Computed values

monoclinic CNa<sub>2</sub>O<sub>7</sub>PV (space group P2<sub>1</sub>) by r2SCAN+U => mean Bader atomic volume of sodium 8.8 Å3, mean Bader atomic volume of vanadium 8.3 Å3, mean Bader atomic volume of carbon 3.5 Å3, mean Bader atomic volume of phosphorus 2.8 Å3, mean Bader atomic volume of oxygen 16.3 Å3
orthorhombic SrZnOS (strontium zinc oxysulfide) (space group Pca2<sub>1</sub>) by r2SCAN => mean Bader atomic volume of strontium 18.2 Å3, mean Bader atomic volume of zinc 12.1 Å3, mean Bader atomic volume of oxygen 15.3 Å3, mean Bader atomic volume of sulfur 32.5 Å3